Compound; Symmetry; System; Functional; Remark; Specific surface energy [J/m^2]
GaAl2N3; Cc; (010) surface, 14.1 Å film; r²SCAN; -; 2.29
InGa3P3As; R3m; (11-20) surface, 7.9 Å film; r²SCAN; -; 0.68
Pd5Ag2(001) slab; C2/c, monoclinic; 10.7-Å-thick slab; DFT-LDA; doubtful: it includes the strain energy of another functional's geometry; 2.15
Mo3Zn2N(001) slab; P4_132, cubic; 10.1-Å-thick slab; vdW-DF-C09; doubtful: it includes the strain energy of another functional's geometry; 3.13
MgPd6Ag5(010) slab; Cmmm, orthorhombic; 18.0-Å-thick slab; PET-MAD-S 1.6 (machine-learned potential); -; 1.25
ordered Ga0.5Al0.5P(001) slab; P2/m, monoclinic; 19.4-Å-thick slab; DFT-LDA; doubtful: it includes the strain energy of another functional's geometry; 0.59
SrInSn4(010) slab; Immm, orthorhombic; 14.0-Å-thick slab; r²SCAN; doubtful: it includes the strain energy of another functional's geometry; 0.61
Au5In2; C2/c; (001) surface, 11.3 Å film; r²SCAN; doubtful: it includes the strain energy of another functional's geometry; 0.80
Ta4GaB(101) slab; P4/mcc, tetragonal; 9.6-Å-thick slab; HSE; doubtful: it includes the strain energy of another functional's geometry; 3.15
TiNi2Si2(100) slab; P4/nmm, tetragonal; 5.4-Å-thick slab; vdW-DF3-opt1; doubtful: it includes the strain energy of another functional's geometry; 2.23
Co2Ag2Cu(001) slab; C2/m, monoclinic; 11.0-Å-thick slab; HSE; doubtful: it includes the strain energy of another functional's geometry; 0.97
RuIrO4(110) slab; I4_1md, tetragonal; 4.5-Å-thick slab; GGA-PBEsol; -; 1.95
ordered CdS0.25Se0.75(010) slab; C2/m, monoclinic; 9.8-Å-thick slab; r²SCAN+SOC; doubtful: it includes the strain energy of another functional's geometry; 0.67
RbZnP(11-20) slab; P6_3/mmc, hexagonal; 4.1-Å-thick slab; PET-OMat-S (machine-learned potential); -; 0.29
Sc4Pt2CuZn(11-20) slab; R-3m, rhombohedral; 6.9-Å-thick slab; HSE; doubtful: it includes the strain energy of another functional's geometry; 1.36
Pd2CuSn4(10-11) slab; R-3m, rhombohedral; 7.4-Å-thick slab; HSE; doubtful: it includes the strain energy of another functional's geometry; 0.69
lithium monoarsenide(001) slab; P2_1/c, monoclinic; 9.4-Å-thick slab; r²SCAN; -; 0.29
Hf4GaAsN2; P-6m2; (11-20) surface, 4.9 Å film; r²SCAN; -; 1.78
MnAu2Sn6(110) slab; Immm, orthorhombic; 11.1-Å-thick slab; HSE; doubtful: it includes the strain energy of another functional's geometry; 0.48
Zr3PtNi2Zn3(10-10) slab; P-62m, hexagonal; 6.0-Å-thick slab; HISS; doubtful: it includes the strain energy of another functional's geometry; 2.25
Ru2CoCuAl2(110) slab; P4/mmm, tetragonal; 8.2-Å-thick slab; vdW-DF2; doubtful: it includes the strain energy of another functional's geometry; 1.41
Sr2OTe(110) slab; Cmcm, orthorhombic; 12.2-Å-thick slab; MS-B86bl; doubtful: it includes the strain energy of another functional's geometry; 0.57
VHfTaC3(110) slab; I4mm, tetragonal; 4.4-Å-thick slab; HSE; doubtful: it includes the strain energy of another functional's geometry; 1.67
PdIn2(111) slab; Fm-3m, cubic; 11.0-Å-thick slab; HSE; doubtful: it includes the strain energy of another functional's geometry; 0.83
delafossite YCuO2(10-10) slab; R-3m, rhombohedral; 7.1-Å-thick slab; DFT-LDA; doubtful: it includes the strain energy of another functional's geometry; 2.15
RuNi2Cu2Al5; P4/mmm; (110) surface, 6.3 Å film; GGA-PBEsol; -; 1.71
Sc2SbSe(001) slab; Pmmn, orthorhombic; 13.8-Å-thick slab; r²SCAN; -; 1.03
HfIrCoIn(110) slab; F-43m, cubic; 4.5-Å-thick slab; r²SCAN; doubtful: it includes the strain energy of another functional's geometry; 1.83
Na2MgSnSe4(100) slab; I-4, tetragonal; 10.3-Å-thick slab; PET-OMAD-S (machine-learned potential); doubtful: the cells may differ in a second way, such as a distortion that only some of them made, so their differences needn't come from the stated change; 0.30
MgZnGa(11-20) slab; P-6m2, hexagonal; 13.0-Å-thick slab; HSEsol; doubtful: it includes the strain energy of another functional's geometry; 0.96
Sc4RhAu2Ag(11-20) slab; R-3m, rhombohedral; 11.8-Å-thick slab; r²SCAN+SOC; doubtful: it includes the strain energy of another functional's geometry; 1.23
HfNb2Ga2(100) slab; P4/mbm, tetragonal; 17.5-Å-thick slab; HISS; doubtful: it includes the strain energy of another functional's geometry; 2.82